Simulation summary

According to r2SCAN, the Nb-Pt-Al compound NbPt6Al (space group P4/mmm) has an elastic constant C11 of 357 GPa, an elastic constant C12 of 209 GPa, an elastic constant C13 of 205 GPa, an elastic constant C33 of 354 GPa, an elastic constant C44 of 124 GPa and an elastic constant C66 of 127 GPa.

At the r2SCAN+U level, the francium nickel cobalt fluoride FrNiCoF6 (space group Imma) shows a magnitude of the Ni spin magnetic moment with spin-orbit coupling of 1.71 Bohr magnetons, a magnitude of the Co spin magnetic moment with spin-orbit coupling of 3.13 Bohr magnetons and a total m_s (with SOC) of 2.00 μB per formula unit.

According to r2SCAN+rVV10, Pu2BrCl4 (space group R-3m) has a net spin moment of 1.6 μB per atom.

At the r2SCAN level, 9R sodium (space group R-3m) shows an elastic constant C11 of 11.7 GPa, an elastic constant C12 of 7.5 GPa, an elastic constant C13 of 3.6 GPa, an elastic constant C33 of 15.9 GPa, an elastic constant C44 of 2.7 GPa and an elastic constant C14 of 0.8 GPa.

According to r2SCAN, the calcium platinum boride CaPt6B3 (space group Cm) has an average interband contribution to Im(ε) in the 800–2500 nm range of 51.

At the r2SCAN level, the calcium indium germanide CaInGe (space group C2/m) shows a formation energy of -0.5 eV atom⁻¹.

At the r2SCAN level, the barium scandium platinum arsenide Ba2ScPt7As3 (space group I-4m2) shows a K_0 of 123 GPa.

According to r2SCAN, Gd3Sb5O12 (space group I-43m) has a n(Gd 5d) per atom summed over filled states of 1.1, an occupied Gd 5d band centre relative to the VBM of -3.26 eV, a n(Gd 4f) per atom summed over filled states of 7.1, an occupied Gd 4f band centre relative to the VBM of -2.80 eV, a n(Sb 5s) per atom summed over filled states of 1.5 and an occupied Sb 5s band centre relative to the VBM of -5.98 eV.

According to r2SCAN, dolomite-type BaSn(BO3)2 has a mean Bader atomic volume of barium of 24.4 Å^3, a mean Bader atomic volume of tin of 9.6 Å^3, a mean Bader atomic volume of boron of 1.7 Å^3 and a mean Bader atomic volume of oxygen of 15.3 Å^3.

At the r2SCAN+rVV10 level, the strontium aluminum antimonide Sr3AlSb3 (space group Cmce) shows a formation energy of -1.1 eV atom⁻¹.

At the r2SCAN level, BaCaHfZrO6 (space group F-43m) shows a valence-band separation E_v1 − E_v2 of 0.00 eV.

At the r2SCAN+rVV10 level, Cu(C3H4O3N)2·2H2O (space group P-1) shows a m*_DOS (electrons) of 13 m_e, an effective density of states in the conduction band at 300 K of 1.1e+21 cm⁻³, an energy distance to the next-lowest conduction band with the same spin orientation of 1.09 eV, a ΔE from CBM to opposite-spin CBM of 1.14 eV, an effective hole mass of 21 m_e and a hole DOS effective mass of 9.0 m_e.

According to r2SCAN, TiNbCP (space group P63mc) has a shortest Ti–C bond length of 2.17 Å, a shortest Nb–C bond length of 2.24 Å and a shortest Ti–P bond length of 2.53 Å.

According to r2SCAN, the rhodium vanadium oxide RhV3O9 (space group C2/c) has an EFG tensor eigenvalue V_zz for Rh of -2.16 ×10²¹ V/m² and an asymmetry parameter η of the Rh EFG tensor of 0.63.

According to r2SCAN, the Sc-Mg-Ga compound ScMg2Ga6 (space group P6/mmm) has an elastic constant C11 of 106 GPa, an elastic constant C12 of 60.6 GPa, an elastic constant C13 of 56.6 GPa, an elastic constant C33 of 78.9 GPa and an elastic constant C44 of 32.5 GPa.

At the r2SCAN level, Ti4Nb4Rh (space group I4/mmm) shows an absorption cross section per unit volume of a small sphere in water from 400 to 700 nm of 12 μm²/μm³ and an absorption cross section per unit volume of a small sphere in water from 700 to 1350 nm of 3.5 μm²/μm³.